Computed values

We ran HSE06 on oxygen vacancy near the interface of silicon (111) with SiO₂ (5.6 Å deep in the a-SiO₂ layer measured from interface 2, bonded to 2 Si) (remark: one site in one model) and found that its total spin magnetisation in charge state 0 is 0.00 μ_B and its R_min(Si-Si) across the vacancy (charge 0) is 2.45 Å.